crystal & space group & system & functional & remark & change in work of separation per Nb solute atom vs. the undoped crystal, without surface relaxation [eV] & ideal cleavage strength (rigid separation, estimated at the opening where the r2SCAN stress peaks) [GPa] & relative change in maximum cleavage stress with respect to the pristine crystal, estimated at the separation where the r²SCAN traction peaks [%] \\
\hline
Al & Fm-3m & cleavage through a sheet of Nb on Al sites in the (111) plane, 3.63 Nb per nm² or 1 per 4 primitive cells of the plane, neutral cell, cut between atomic planes 2.30 Å apart & RPBE on rescaled r2SCAN geometries & not checked against measurements & 0.57 & 13.0 & 20.4 \\